Computed values

| Crystal | Case | Functional | Remark | Result |
|---|---|---|---|---|
| the reaction CCCC* → 2 C2* on Al-terminated γ-TiAl(110) | - | optB88-vdW//rev-vdW-DF2 | the same calculation in rev-vdW-DF2 missed its lab check | ETS − EIS, with the adsorbed reactant as initial state 0.70 eV |
| splitting of surface-bound Si₂H₆ into 2 surface-bound SiH₃ fragments on molybdenum(110) with a pre-existing bromine coverage of 3.6 atoms per nm² | simulation cell of 1.12 nm² in the surface plane | RPBE//rev-vdW-DF2 | it may split as it lands; only an estimate, as no saddle converged; further bonds break past the saddle | ETS − EIS, with the adsorbed reactant as initial state 0.10 eV |
| the reaction Rh(cyclo[C(CHCH3)CHCHCHCH])* → Rh* + cyclo[C(CHCH3)CHCHCHCH]* on Rh(111) | - | rev-vdW-DF2 | this method missed its lab check | ETS − EIS, with the adsorbed reactant as initial state 0.33 eV |
| formation of TiN* and H* from adsorbed TiHN on (100)-oriented TiN with N/Ti surface termination | - | optB88-vdW//rev-vdW-DF2 | the same calculation in rev-vdW-DF2 missed its lab check | ETS − EIS, with the adsorbed reactant as initial state 1.38 eV |
| the reaction CHCHCCHO* → CHCHCCO* + H* on Ir(111) | - | RPBE//rev-vdW-DF2 | - | ETS − EIS, with the adsorbed reactant as initial state 0.51 eV |
| surface reaction SiH₂OC(CF₃)(CHC(CF₃)(O))(ads) → hfac(ads) + SiH₂(ads) on Ru(0001) | hfac: hexafluoroacetylacetonate | RPBE//rev-vdW-DF2 | - | ETS − EIS, with the adsorbed reactant as initial state 0.43 eV |
| reaction Al(C2H5)2(acac)* → Al(C2H5)(acac)* + C2H5* on Al/Sc-terminated Al3Sc(111) | acac: acetylacetonate | rev-vdW-DF2 | this method missed its lab check | ETS − EIS, with the adsorbed reactant as initial state 1.09 eV; ETS relative to the gas-phase reactant -0.39 eV |
| the reaction cyclo[CH2CH2CH2CHCH]* → cyclo[CH2CH2CHCHCH]* + H* on Si-terminated hexagonal MoSi2(10-11) | - | rev-vdW-DF2 | this method missed its lab check; a much lower path may exist | ETS − EIS, with the adsorbed reactant as initial state 1.54 eV; ETS relative to the gas-phase reactant 0.08 eV |
| reaction AlCpI* → AlI* + (Cp)* on Al/Ni-terminated NiAl(110) | - | RPBE//rev-vdW-DF2 | the saddle has no imaginary mode on a rigid slab | ETS − EIS, with the adsorbed reactant as initial state 0.97 eV |
| the reaction CH3CH2OH* → CH3CH2O* + H* on Ni(111) | - | RPBE//rev-vdW-DF2 | - | ETS − EIS, with the adsorbed reactant as initial state 0.97 eV; ETS relative to the gas-phase reactant 1.04 eV |
| SiFI₃* decomposition to SiI₃* + F* on the Si termination of C49-TiSi₂(021) in the a < c < b cell setting | - | RPBE//rev-vdW-DF2 | the path may rise further; only an estimate, as no saddle converged; the reactant is unbound in this method, so this means little | ETS − EIS, with the adsorbed reactant as initial state 0.26 eV |
| the reaction Si2Cl6* → 2 SiCl3* on Ni/Si-terminated NiSi(111) precovered with 2.6 Si per nm² | 1.16 nm² cell | rev-vdW-DF2 | this method missed its lab check on clean surfaces' barriers; only an estimate, as no saddle converged | ETS − EIS, with the adsorbed reactant as initial state 1.15 eV; ETS relative to the gas-phase reactant 0.62 eV |
| H–N bond cleavage in adsorbed NH, leaving H* and N*, on θ-CuAl₂(001) with Al termination | - | r2SCAN+rVV10//rev-vdW-DF2 | the same calculation in rev-vdW-DF2 missed its lab check | ETS − EIS, with the adsorbed reactant as initial state 2.03 eV |
| elementary step H₂_ads → 2 H_ads at the Al-terminated Al₃Ta(110) surface | - | rev-vdW-DF2 | this method missed its lab check | ETS − EIS, with the adsorbed reactant as initial state 1.00 eV; ETS relative to the gas-phase reactant 0.94 eV |
| surface reaction Al(acac)Cl₂(ads) → AlCl₂(ads) + acac(ads) on CoAl(110) with Al/Co termination | acac: acetylacetonate | RPBE//rev-vdW-DF2 | the reactant is unbound in this method, so this means little | ETS − EIS, with the adsorbed reactant as initial state 0.69 eV |
| hydrogen abstraction from Ti(CH₃CH(CH₂)CH₃)(CH₃)Cl₂* by the Al-terminated Al₃Ti(110) surface to form Ti(CH₃C(CH₂)CH₃)(CH₃)Cl₂* and H* | - | rev-vdW-DF2 | this method missed its lab check; further bonds break past the saddle | ETS − EIS, with the adsorbed reactant as initial state 0.92 eV |
| the reaction CH2CHCC* → CHCHCC* + H* on Al/Rh-terminated RhAl(110) | - | optB88-vdW//rev-vdW-DF2 | the same calculation in rev-vdW-DF2 missed its lab check | ETS − EIS, with the adsorbed reactant as initial state 0.69 eV |
| the reaction MoO2(NH2)Cl* → MoO2Cl* + NH2* on Mo/N-terminated β-Mo2N(001) | - | RPBE//rev-vdW-DF2 | - | ETS − EIS, with the adsorbed reactant as initial state 0.91 eV |
| reaction Co(iPr-amd)* → Co(CH3CH(CH2)NC(CH3)NCH(CH3)CH3)* + H* on Co/Si-terminated CoSi(100) | iPr-amd: N,N'-diisopropylacetamidinate | RPBE//rev-vdW-DF2 | - | ETS − EIS, with the adsorbed reactant as initial state 1.15 eV |
| F atom transfer from adsorbed SiF₃CH₃ to the Si-terminated Mo₃Si(110) surface, leaving SiF₂CH₃* | - | RPBE//rev-vdW-DF2 | the reactant is unbound in this method, so this means little | ETS − EIS, with the adsorbed reactant as initial state 1.12 eV |
| scission of surface-bound Co(PF₃)₂ into surface-bound Co(PF₃) and PF₃ on Co(0001) | - | optB88-vdW//rev-vdW-DF2 | the same calculation in rev-vdW-DF2 missed its lab check; a bond is so stretched that an adsorbate may be little more than its pieces; a ligand is bound by another atom than usual; the saddle is mainly another motion than the bond's breaking; further bonds break past the saddle | ETS − EIS, with the adsorbed reactant as initial state 0.22 eV |
| *CH₃CH₂CH₂CH₂ → *CH₃CH₂CH₂CH + *H on t-WSi₂(112) (tetragonal phase, Si-terminated) | - | optB88-vdW//rev-vdW-DF2 | the same calculation in rev-vdW-DF2 missed its lab check; the barrier may be too low, as DFT didn't follow the whole path | ETS − EIS, with the adsorbed reactant as initial state 1.66 eV |
| the reaction RuCl(CO)* → Ru(CO)* + Cl* on Al-terminated RuAl(100) | - | optB88-vdW//rev-vdW-DF2 | the same calculation in rev-vdW-DF2 missed its lab check | ETS − EIS, with the adsorbed reactant as initial state 0.32 eV |